compound  system  method  distance of the Ca atom from the lattice site, charge +1 [Å]  shortest Ca–O separation, defect charge 0 [Å]  distance of the Ca atom from the lattice site, charge 0 [Å]
anatase (O2Ti)  Ca_Ti  DD-RSH-CAM  0.11  2.14  0.14